GGA-PBEsol predicts that a neutral oxygen vacancy defect (Vac_O) (next to 1 Mo) in orthorhombic Sr4MoAlO8 (space group Cmmm, no. 65) (vs. pure elements, 28 atoms/cell) has an E_f of 5.87 eV. r²SCAN+rVV10 gives a neutral hafnium vacancy defect (Vac_Hf) (site 3 of 3) in triclinic Hf3Zr3CN3 (space group P1, no. 1) (vs. pure elements, 30 atoms/cell) (remark: doubtful: it includes the strain energy of another functional's geometry) an E_f of 3.27 eV. rVV10 predicts that neutral copper on the tin site (Cu_Sn) in tetragonal Ag2CuSn (space group P4/mmm, no. 123) (vs. pure elements, 32 atoms/cell) (remark: doubtful: it includes the strain energy of another functional's geometry) has an E_f of -0.24 eV. SevenNet-0 (machine-learned potential) gives a neutral carbon vacancy defect (Vac_C) (site 2 of 4) in triclinic MoSi3C4 (space group P1, no. 1) (vs. pure elements, 32 atoms/cell) an E_f of 0.98 eV. r²SCAN+rVV10 predicts that a neutral nickel vacancy defect (Vac_Ni) (next to 1 Co, 7 Cu and 4 Ni) in monoclinic CoNi2Cu5 (space group Pm, no. 6) (vs. pure elements, 32 atoms/cell) (remark: doubtful: it includes the strain energy of another functional's geometry) has an E_f of 1.43 eV. HSE predicts that a neutral Sc-on-Ru antisite in Sc3Ru2Ni (space group P4/mmm) (24-atom cell, from the pure elements) (remark: doubtful: it includes the strain energy of another functional's geometry) has an E_f of 2.38 eV. AM05 gives a neutral Al-on-Cu antisite in CrCuAl (space group P4/nmm) (24-atom cell, from the pure elements) (remark: doubtful: it includes the strain energy of another functional's geometry) an E_f of 0.33 eV. SevenNet-l3i5 (machine-learned potential) gives a neutral Zn interstitial in La2Pd5Zn2 (space group P4/mmm) (36-atom cell, from the pure elements) an E_f of 0.74 eV. PET-OMat-S (machine-learned potential) gives neutral titanium on the aluminum site (Ti_Al) in cubic TiWMoAl (space group F-43m, no. 216) (vs. pure elements, 32 atoms/cell) an E_f of -0.14 eV. GGA-PBEsol gives a neutral Li vacancy in K2NaLiTe2 (space group P-4m2) (48-atom cell, from the pure elements) an E_f of 2.36 eV. SevenNet-l3i5 (machine-learned potential) gives a neutral indium vacancy defect (Vac_In) (next to 3 As and 1 Sb) in orthorhombic ordered InAs0.75Sb0.25 (space group Pmm2, no. 25) (vs. pure elements, 32 atoms/cell) an E_f of 1.34 eV. vdW-DF3-opt1 predicts that neutral hafnium on the titanium site (Hf_Ti) in triclinic Hf5ZrTi2N4 (space group P1, no. 1) (vs. pure elements, 36 atoms/cell) (remark: doubtful: it includes the strain energy of another functional's geometry) has an E_f of 0.07 eV. BEEF-vdW gives a neutral nitrogen vacancy defect (Vac_N) in monoclinic Ti5Mo3C2N2 (space group C2, no. 5) (vs. pure elements, 36 atoms/cell) (remark: doubtful: it includes the strain energy of another functional's geometry) an E_f of 3.19 eV. MACE-MPA-0 (machine-learned potential) gives neutral platinum on the indium site (Pt_In) in tetragonal Pt9In2Bi (space group P4/mmm, no. 123) (vs. pure elements, 24 atoms/cell) an E_f of 1.68 eV. HSE predicts that neutral tin on the selenium site (Sn_Se) (site 3 of 3) in monoclinic Pb5SnS3Se3 (space group Pm, no. 6) (vs. pure elements, 24 atoms/cell) (remark: doubtful: it includes the strain energy of another functional's geometry) has an E_f of 2.54 eV. r²SCAN+rVV10 gives neutral zinc on the titanium site (Zn_Ti) (site 1 of 2) in tetragonal Ti2Ir2Co2ZnAl (space group P-4m2, no. 115) (vs. pure elements, 32 atoms/cell) an E_f of 1.95 eV. r²SCAN predicts that neutral arsenic on the manganese site (As_Mn) (site 1 of 2) in triclinic LiMnAsO5 (space group P-1, no. 2) (vs. pure elements, 32 atoms/cell) (remark: doubtful: two programs disagree under PBEsol) has an E_f of 2.07 eV. DFT-LDA predicts that a neutral aluminum vacancy defect (Vac_Al) (site 1 of 2) in monoclinic ordered In0.6Al0.4P (space group Cm, no. 8) (vs. pure elements, 30 atoms/cell) (remark: doubtful: it includes the strain energy of another functional's geometry) has an E_f of 4.24 eV. PET-OMat-S (machine-learned potential) gives neutral platinum on the molybdenum site (Pt_Mo) (site 1 of 4) in monoclinic Mo9Pt2Ag (space group P2/m, no. 10) (vs. pure elements, 24 atoms/cell) an E_f of -0.73 eV. r²SCAN gives the neutral carbon self-interstitial (C_i) in Ti2CGe MAX phase (vs. pure elements, 32 atoms/cell) (remark: doubtful) an E_f of 2.73 eV. MACE-MPA-0 (machine-learned potential) gives a neutral Mo-on-Se antisite (site 1 of 4) in WTiMo2Se8 (space group Imm2) (24-atom cell, from the pure elements) (remark: doubtful: it includes the strain energy of another functional's geometry) an E_f of 3.91 eV. vdW-DF gives a neutral Se interstitial in TaSn2S4Se2 (space group C2/m) (27-atom cell, from the pure elements) (remark: doubtful: it includes the strain energy of another functional's geometry) an E_f of 2.41 eV. WC gives a neutral nickel vacancy defect (Vac_Ni) in monoclinic TiNiSi4 (space group C2/m, no. 12) (vs. pure elements, 36 atoms/cell) (remark: doubtful: it includes the strain energy of another functional's geometry) an E_f of 2.23 eV. SevenNet-0 (machine-learned potential) predicts that a neutral O interstitial in CaCuO2 (space group P4/mmm) (32-atom cell, from the pure elements) has an E_f of 0.88 eV.